Computed values

When LiCoOSe (R3m) is calculated with DFT-PBEsol, the ΔEf is -0.98 eV atom⁻¹.
When TaCo₂Al (P4/mmm) (FM) is calculated with DFT (r2SCAN) (remark: doubtful), the ΔEf is -0.37 eV atom⁻¹.